Calculated properties

tritin tetroxide (P2_1/c), Lu-for-Sn substitution (3-fold site), 1 in every 12 substituted / optB86b-vdW (remark: doubtful: it includes the strain energy of another functional's geometry) / energy of substitution: -2.17 eV
intermetallic NbCuIn2 (P4/mmm), Ti-for-Nb substitution, 1 in every 8 substituted / DFT-HSE06 / energy of substitution: -0.42 eV